Calculated properties

According to HSE06 on r2SCAN+rVV10 geometries, HfO₂, polar orthorhombic phase (Pca21) ((111) film, biaxial strain ε = +2%, uniform switching, spacer layer becoming polar and polar layer becoming spacer) (remark: not checked against measurements; may be too low, as this method's own top may lie elsewhere) has a ΔE_sw (switching barrier) of 31.4 meV per formula unit. At the PBEsol ΔSCF on r2SCAN+rVV10 geometries level, an O atom (bonded to N) of intact adsorbed N2O on bare a-InGaZnO₄ surface (coverage 0.86 × 10¹⁴ cm⁻²) (remark: its lab check passed, but had no case like this; one small patch, and a learned potential made the glass; less sure, as electrons probably drifted into a level that the hole pulls down) shows an O 1s binding energy (referenced to the vacuum level of the adsorbate-free surface, calibrated to one measured line) of 541.41 eV and an O 1s core-level shift with respect to the substrate line of 5.33 eV. At the ωB97M-V//ωB97X-D3(BJ) level, gaseous NiMe2 (name: dimethylnickel) (remark: a ground state's spin is unsure; spin-contaminated) shows a change in cation energy upon geometry optimization from the neutral structure of -1.14 eV. According to LAK on r2SCAN geometries, an O atom (bonded to 1 In and 3 Zn; 3.07 Å from the defect) at an O vacancy (charge 0; the missing O was bonded to 1 In and 2 Ga; nearest metals Ga at 1.5 Å, Ga at 1.6 Å, In at 2.3 Å, Zn at 3.1 Å and Ga at 3.4 Å) in amorphous phase of In-Ga-Zn-O with 1:1:2 cation stoichiometry (remark: such values missed their lab check; a learned potential made the glass) has a ¹⁷O quadrupolar coupling constant C_Q of -2.13 MHz.